First-principles data

[RPBE ΔSCF on r2SCAN+rVV10 geometries] clean Ir(111), surface Ir atom (bonded to 9 Ir, and to O of the adsorbate; 0.1 Å above the adsorbate-free surface's top heavy atom) beside intact adsorbed acetone, coverage 0.98 per nm²: core-level Ir 4f7/2 binding energy (from the Fermi level, calibrated to one measured line) = 60.69 eV, core-level Ir 4f7/2 binding-energy shift (relative to the substrate's own line) = -0.12 eV